{"compound": "amorphous multicomponent oxide with In, Ga and Zn cations in a mole ratio of 4:1:1", "system": "Ga atom (neighbours O at 1.88, 1.88, 1.89, 1.98 and 2.07 Å; nearest metal In at 3.03 Å), defect-free, quenched sample 1", "method": "HSE06 ΔSCF on r2SCAN geometries", "remark": "not checked against measurements; a learned potential made the glass", "Ga 2p chemical shift in binding energy, referenced to the average of all Ga sites in the defect-free film [eV]": -0.21}
{"compound": "amorphous Ga-Zn-O with Ga:Zn = 1:5", "system": "Ga atom (neighbours O at 1.81, 1.83 and 1.91 Å; H at 1.59 Å; nearest metal Zn at 2.87 Å; 1.59 Å from the defect) at an O vacancy holding one H (charge +1; as H on metal; the missing O was bonded to 2 Ga and 1 Zn; nearest metals Ga at 1.7 Å, Zn at 1.8 Å, Ga at 3.0 Å, Zn at 3.5 Å and Zn at 3.5 Å)", "method": "HSE06 ΔSCF on r2SCAN geometries", "remark": "not checked against measurements; a learned potential made the glass; includes a lasting rearrangement of the glass; without the cell's charged background, about 0.2 eV higher per unit of positive charge", "Ga 2p chemical shift in binding energy, referenced to the average of all Ga sites in the defect-free film [eV]": 0.17}
{"compound": "amorphous multicomponent oxide with In, Ga and Zn cations in a mole ratio of 1:2:1", "system": "Ga atom (with a share of the trapped electrons; neighbours O at 1.83, 1.86 and 1.89 Å; nearest metal In at 2.70 Å; 4.4 Å from the defect) at interstitial H (charge -1; as a hydroxyl; nearest metals In at 2.6 Å, Ga at 2.6 Å, In at 2.6 Å, Ga at 2.9 Å and Ga at 3.3 Å)", "method": "HSE06 ΔSCF on r2SCAN geometries", "remark": "not checked against measurements; a learned potential made the glass; metals trap two of the electrons, and in HSE06 such forms are almost never as stable as charge +1; includes a lasting rearrangement of the glass; without the cell's charged background, about 0.2 eV higher per unit of positive charge", "Ga 2p chemical shift in binding energy, referenced to the average of all Ga sites in the defect-free film [eV]": -0.09}
{"compound": "InGaZnO₄ quenched into the amorphous state at 270 K ps⁻¹", "system": "Ga atom (neighbours O at 1.82, 1.86, 1.88 and 1.90 Å; nearest metal Zn at 3.09 Å), defect-free, quenched sample 8", "method": "LAK ΔSCF on r2SCAN geometries", "remark": "not checked against measurements; a learned potential made the glass", "Ga 2p chemical shift in binding energy, referenced to the average of all Ga sites in the defect-free film [eV]": 0.05}
{"compound": "amorphous In-Ga-Zn oxide (In:Ga:Zn = 2:1:2)", "system": "Ga atom (neighbours O at 1.85, 1.89 and 1.94 Å; H at 1.54 Å; nearest metal Ga at 2.99 Å; 1.54 Å from the defect) at an O vacancy holding one H (charge +1; as H on metal; the missing O was bonded to 1 In and 2 Ga; nearest metals Ga at 2.1 Å, Ga at 2.4 Å, In at 2.7 Å, Zn at 3.2 Å and Zn at 3.2 Å)", "method": "r2SCAN ΔSCF", "remark": "not checked against measurements; a learned potential made the glass; without the cell's charged background, about 0.2 eV higher per unit of positive charge", "Ga 2p chemical shift in binding energy, referenced to the average of all Ga sites in the defect-free film [eV]": 0.16}
{"compound": "amorphous In-Ga-Zn oxide (In:Ga:Zn = 2:2:1)", "system": "Ga atom (neighbours O at 1.86, 1.88 and 1.90 Å; H at 1.58 Å; nearest metal Zn at 3.08 Å; 1.58 Å from the defect) at interstitial H (charge -1; as H on metal; nearest metals Ga at 1.6 Å, In at 2.5 Å, Zn at 3.3 Å, Zn at 3.3 Å and In at 3.3 Å)", "method": "HSE06 ΔSCF on r2SCAN geometries", "remark": "not checked against measurements; a learned potential made the glass; usually not the lowest form at this charge; without the cell's charged background, about 0.2 eV higher per unit of positive charge", "Ga 2p chemical shift in binding energy, referenced to the average of all Ga sites in the defect-free film [eV]": -0.42}
{"compound": "α-Al2O3", "space_group": "R-3c", "system": "Ga on Al's site next to a vacancy of Al, charge -3, atom: Ga with 6 O at 1.80 to 2.18 Å, part of the defect", "method": "HSE06 ΔSCF on r2SCAN geometries", "remark": "such values missed their lab check, which had only other elements", "Ga 2p BE shift referenced to the gallium-on-aluminum defect with charge 0 [eV]": -1.11}
{"compound": "amorphous Ga-Zn-O with Ga:Zn = 5:1", "system": "metal with a share of the trapped electrons at an O vacancy (charge 0)", "method": "HSE06 ΔSCF on r2SCAN geometries", "remark": "not checked against measurements; a learned potential made the glass", "avg. ΔBE(Ga 2p) (14 Ga sites, vs. mean Ga BE of the defect-free film) [eV]": -0.30, "ΔEB(Ga 2p) relative to the Ga average in the defect-free film (minimum of 14 Ga sites) [eV]": -0.69, "Ga 2p binding energy minus its mean over Ga atoms in the defect-free film, highest of 14 sites where the atom in question is Ga [eV]": 0.31, "Ga 2p ΔBE spread (1σ over the 14 selected sites that are Ga) [eV]": 0.30, "mean Ga 2p binding energy of the 11 sites bound to 3 O minus that of all Ga atoms in the defect-free film [eV]": -0.37, "mean Ga 2p binding energy of the 3 sites bound to 4 O minus that of all Ga atoms in the defect-free film [eV]": -0.04}
{"compound": "amorphous multicomponent oxide with In, Ga and Zn cations in a mole ratio of 1:1:4", "system": "Ga atom (neighbours O at 1.84, 1.88 and 1.93 Å; H at 1.59 Å; nearest metal Zn at 3.02 Å; 1.59 Å from the defect) at interstitial H (charge -1; as H on metal; nearest metals Ga at 1.6 Å, In at 2.2 Å, Zn at 2.5 Å, In at 3.4 Å and Ga at 3.5 Å)", "method": "r2SCAN ΔSCF", "remark": "not checked against measurements; a learned potential made the glass; usually not the lowest form at this charge; includes a lasting rearrangement of the glass; without the cell's charged background, about 0.2 eV higher per unit of positive charge", "Ga 2p chemical shift in binding energy, referenced to the average of all Ga sites in the defect-free film [eV]": 0.33}
{"compound": "amorphous SiO₂ on an amorphous InGaZnO₄ substrate", "system": "Ga atom (bonded to 4 O at 1.81 to 1.93 Å; 3.2 Å from the defect's centre; 3.6 Å into the amorphous InGaZnO4 from the interface) at an O vacancy (charge +2; 1.3 Å into the amorphous InGaZnO4 from the interface) in a stack", "method": "r2SCAN ΔSCF on HSE06 geometries", "remark": "atoms' shifts narrowly missed their lab check; one small model of the interface; includes a wider rearrangement of the stack; atoms move off their sites", "Ga 2p XPS peak shift toward higher binding energy from the average position inside the amorphous InGaZnO₄ before the defect is introduced [eV]": 0.39}
{"compound": "Al₂O₃/Al₀.₂₅Ga₀.₇₅N(0001)", "system": "Ga atom (bonded to 4 N at 1.95 to 1.97 Å; 1.6 Å into the Al0.25Ga0.75N from the interface at the N face (000-1) of Al0.25Ga0.75N) in a stack", "method": "HSE06 ΔSCF", "remark": "atoms' shifts narrowly missed their lab check; one small model of the interface; the glass has partly ordered", "Ga 2p XPS peak shift toward higher binding energy from the average position inside the Al₀.₂₅Ga₀.₇₅N [eV]": 0.07}
{"compound": "Si₃N₄/GaN(11̄00)", "system": "Ga atom (bonded to 1 H at 1.59 Å and 3 N at 1.94 to 1.95 Å; 0.9 Å into the GaN from the interface) in a stack", "method": "r2SCAN ΔSCF on HSE06 geometries", "remark": "atoms' shifts narrowly missed their lab check; one small model of the interface", "Ga 2p XPS peak shift toward higher binding energy from the average position inside the GaN [eV]": 0.10}
{"compound": "Ga₂O₃ (amorphous)", "system": "Ga atom (with a share of the trapped electrons; neighbours O at 1.81, 1.93 and 1.95 Å; nearest metal Ga at 2.42 Å; 1.34 Å from the defect) at an O vacancy (charge 0; the missing O was bonded to 3 Ga; nearest metals Ga at 1.3 Å, Ga at 1.8 Å, Ga at 1.9 Å, Ga at 3.2 Å and Ga at 3.4 Å)", "method": "r2SCAN ΔSCF", "remark": "not checked against measurements; a learned potential made the glass; includes a lasting rearrangement of the glass", "Ga 2p chemical shift in binding energy, referenced to the average of all Ga sites in the defect-free film [eV]": -0.43}
{"compound": "amorphous Al₂O₃ on an amorphous In₃GaZn₂O₈ substrate", "system": "Ga atom (bonded to 4 O at 1.81 to 1.94 Å; 6.4 Å into the amorphous In3GaZn2O8 from the interface) in a stack", "method": "HSE06 ΔSCF", "remark": "atoms' shifts narrowly missed their lab check; one small model of the interface", "Ga 2p CLS vs. mean BE inside a-In₃GaZn₂O₈ [eV]": 0.15}
{"compound": "amorphous In-Ga-O with In:Ga = 1:1", "system": "Ga atom (neighbours O at 1.80, 1.86 and 1.89 Å; H at 1.62 Å; nearest metal Ga at 2.83 Å; 1.62 Å from the defect) at an O vacancy holding one H (charge -1; as H on metal; the missing O was bonded to 1 In and 2 Ga; nearest metals Ga at 1.9 Å, Ga at 2.0 Å, In at 2.2 Å, In at 3.1 Å and Ga at 3.2 Å)", "method": "HSE06 ΔSCF on r2SCAN geometries", "remark": "not checked against measurements; a learned potential made the glass; it may ionize in a larger cell; metals trap two of the electrons, and in HSE06 such forms are almost never as stable as charge +1; without the cell's charged background, about 0.2 eV higher per unit of positive charge", "Ga 2p chemical shift in binding energy, referenced to the average of all Ga sites in the defect-free film [eV]": -0.12}
{"compound": "GaN", "system": "Sn–vacancy defect pair (Sn_Ga–V_N), charge +2, atom: Ga with 3 N at 1.89 to 1.90 Å, 2.1 Å from the defect", "method": "r2SCAN ΔSCF", "remark": "such values missed their lab check, which had only other elements", "ΔBE(Ga 2p) vs. defect-free bulk [eV]": 1.26, "initial-state component of the gallium 2p XPS chemical shift, referenced to the defect-free host [eV]": 1.55, "final-state contribution to the Ga 2p core-level shift relative to the perfect crystal [eV]": -0.29}
{"compound": "amorphous In-Ga-Zn oxide (In:Ga:Zn = 2:1:1)", "system": "Ga atom (neighbours O at 1.78, 1.84 and 1.89 Å; H at 1.71 Å; nearest metal Zn at 2.98 Å; 1.71 Å from the defect) at an O vacancy holding one H (charge -1; as H on metal; the missing O was bonded to 1 In and 2 Ga; nearest metals Ga at 1.9 Å, In at 2.0 Å, Ga at 2.7 Å, Zn at 3.1 Å and Zn at 3.3 Å)", "method": "LAK ΔSCF on r2SCAN geometries", "remark": "not checked against measurements; a learned potential made the glass; it may ionize in a larger cell; metals trap two of the electrons, and in HSE06 such forms are almost never as stable as charge +1; without the cell's charged background, about 0.2 eV higher per unit of positive charge", "Ga 2p chemical shift in binding energy, referenced to the average of all Ga sites in the defect-free film [eV]": 0.20}
{"compound": "amorphous multicomponent oxide with In, Ga and Zn cations in a mole ratio of 1:3:2", "system": "Ga atom (with a share of the trapped electrons; neighbours O at 1.87, 1.90 and 1.91 Å; nearest metal Ga at 2.49 Å; 4.19 Å from the defect) at interstitial H (charge -1; as a hydroxyl; nearest metals Zn at 2.3 Å, Ga at 2.4 Å, Ga at 2.4 Å, In at 2.8 Å and In at 3.2 Å)", "method": "LAK ΔSCF on r2SCAN geometries", "remark": "not checked against measurements; a learned potential made the glass; metals trap two of the electrons, and in HSE06 such forms are almost never as stable as charge +1; includes a lasting rearrangement of the glass; without the cell's charged background, about 0.2 eV higher per unit of positive charge", "Ga 2p chemical shift in binding energy, referenced to the average of all Ga sites in the defect-free film [eV]": -0.33}
{"compound": "GaAs", "system": "O substitutional on As (O_As), charge +1, atom: Ga with 1 O at 2.02 Å and 3 As at 2.45 to 2.51 Å, 2.0 Å from the defect", "method": "r2SCAN ΔSCF", "remark": "such values missed their lab check, which had only other elements; one k-point can split like atoms by about 0.3 eV", "ΔBE(Ga 2p) vs. defect-free bulk [eV]": 0.62, "initial-state component of the gallium 2p XPS chemical shift, referenced to the defect-free host [eV]": 0.44, "final-state contribution to the Ga 2p core-level shift relative to the perfect crystal [eV]": 0.18}
{"compound": "amorphous In-Ga-Zn oxide (In:Ga:Zn = 2:1:3)", "system": "Ga atom (neighbours O at 1.81, 1.84 and 1.87 Å; H at 1.58 Å; nearest metal Zn at 2.93 Å; 1.58 Å from the defect) at interstitial H (charge -1; as H on metal; nearest metals Ga at 1.6 Å, Ga at 2.0 Å, Zn at 2.6 Å, Zn at 3.1 Å and In at 3.3 Å)", "method": "LAK ΔSCF on r2SCAN geometries", "remark": "not checked against measurements; a learned potential made the glass; usually not the lowest form at this charge; without the cell's charged background, about 0.2 eV higher per unit of positive charge", "Ga 2p chemical shift in binding energy, referenced to the average of all Ga sites in the defect-free film [eV]": -0.29}
{"compound": "ordered Hf₀.₅Zr₀.₅O₂", "space_group": "Pc, monoclinic", "system": "Ga–H defect pair (Ga_Hf–Hᵢ), polar orthorhombic phase, Hf and Zr in alternate (001) planes, charge -2, atom: Ga with 6 O at 1.97 to 2.29 Å, part of the defect", "method": "HSE06 ΔSCF on r2SCAN geometries", "remark": "such values missed their lab check, which had only other elements", "Ga 2p BE shift referenced to the gallium-on-hafnium defect with charge -1 [eV]": -0.08}
{"compound": "amorphous In-Ga-O with In:Ga = 3:1", "system": "Ga atom (neighbours O at 1.79, 1.82 and 1.83 Å; H at 1.67 Å; nearest metal Ga at 3.06 Å; 1.67 Å from the defect) at an O vacancy holding one H (charge -1; as H on metal; the missing O was bonded to 2 In and 2 Ga; nearest metals Ga at 2.0 Å, In at 2.2 Å, In at 2.4 Å, Ga at 2.5 Å and Ga at 3.3 Å)", "method": "LAK ΔSCF on r2SCAN geometries", "remark": "not checked against measurements; a learned potential made the glass; it may ionize in a larger cell; metals trap two of the electrons, and in HSE06 such forms are almost never as stable as charge +1; includes a lasting rearrangement of the glass; without the cell's charged background, about 0.2 eV higher per unit of positive charge", "Ga 2p chemical shift in binding energy, referenced to the average of all Ga sites in the defect-free film [eV]": -0.15}
{"compound": "amorphous multicomponent oxide with In, Ga and Zn cations in a mole ratio of 5:1:3", "system": "random atom, defect-free", "method": "LAK ΔSCF on r2SCAN geometries", "remark": "not checked against measurements; a learned potential made the glass", "site-averaged Ga 2p CLS (8 sites, site BE minus mean Ga BE in the defect-free film) [eV]": -0.04, "Ga 2p core-level binding energy shift relative to the Ga average in the defect-free film (minimum over 8 sites) [eV]": -0.53, "Ga 2p binding energy minus its mean over Ga atoms in the defect-free film, highest of 8 sites [eV]": 0.33, "dispersion (1 s.d.) of gallium 2p core-level shifts among 8 sites [eV]": 0.29, "site-averaged In 3d CLS (8 sites, site BE minus mean In BE in the defect-free film) [eV]": -0.05, "In 3d core-level binding energy shift relative to the In average in the defect-free film (minimum over 8 sites) [eV]": -0.23}
{"compound": "amorphous multicomponent oxide with In, Ga and Zn cations in a mole ratio of 10:1:1", "system": "Ga atom (with a share of the trapped electrons; neighbours O at 1.82, 1.89 and 1.89 Å; nearest metal In at 3.05 Å; 1.81 Å from the defect) at an O vacancy (charge 0; the missing O was bonded to 2 In and 1 Ga; nearest metals Ga at 1.8 Å, In at 2.1 Å, In at 2.6 Å, In at 3.1 Å and In at 3.2 Å)", "method": "r2SCAN ΔSCF", "remark": "not checked against measurements; a learned potential made the glass; it may ionize in a larger cell", "Ga 2p chemical shift in binding energy, referenced to the average of all Ga sites in the defect-free film [eV]": -0.77}